Calculations on an isolated [10-10] nanowire with a diameter of 1.2 nm, made of hexagonal molybdenum monophosphide (MoP) (space group P-6m2, No. 187) (44 atoms/cell, cell formula Mo22P22, 300 K, I ∥ wire axis) with PBEsol on rescaled r2SCAN geometries (remark: not checked against measurements; functionals differ widely on its moments; the k-mesh may miscount a channel) yield a ballistic conductance of 3.25 G₀, a ballistic conductance per cross-sectional area of 0.226 ×10¹⁵ S/m², a ratio to the bulk's ballistic conductance per area of 0.364, a ratio to the bulk's conductivity (at the same constant relaxation time) of 0.0752 and a share of the ballistic conductance in the majority spin channel of 49 %.